{"formula": "Pt5Ni3", "sg": "R-3m", "xc": "EAM (force field)", "minimum optical phonon frequency ω_min at the Γ point (imaginary modes negative) [1/cm]": 65.87}